Simulation summary

Q: What does r2SCAN shifted to the HSE06 gap give for CeCuOS [P4/nmm]?
A: The zero-frequency electronic refractive index is 2.41, the high-frequency dielectric constant ε$_∞$ is 5.80, the n(589 nm) is 2.54, the static electronic birefringence is 0.103, the double refraction for 589 nm light is 0.150 and the direct optical absorption onset E$_{onset}$ at 1 μm⁻¹ is 2.54 eV.

Q: What does r²SCAN give for Au$_4$Ge [Cmmm]?
A: The imaginary part of the interband dielectric function at 0.5 eV is 34, the imaginary part of the interband dielectric function at 0.75 eV is 28, the imaginary part of the interband dielectric function at 1 eV is 25, the imaginary part of the interband dielectric function at 1.25 eV is 22, the imaginary part of the interband dielectric function at 1.5 eV is 13 and the imaginary part of the interband dielectric function at 2 eV is 9.7.

Task: estimate the r²SCAN result for AlTiNbO$_6$ [P4$_2$nm].
Answer: m$_e$* (DOS) 1.7 mₑ, effective density of states in the conduction band at 300 K 5.7e+19 cm⁻³, energy separation to the next conduction band 0.12 eV, effective mass of holes 1.9 mₑ, hole density-of-states effective mass 1.9 mₑ and valence band effective density of states N$_v$ at 300 K 6.6e+19 cm⁻³

Q: What does r²SCAN give for LaPd$_5$In$_2$ [Immm]?
A: The absolute value of the nuclear quadrupole coupling constant of indium is 390 MHz and the highest nuclear quadrupole resonance frequency of indium is 65.0 MHz.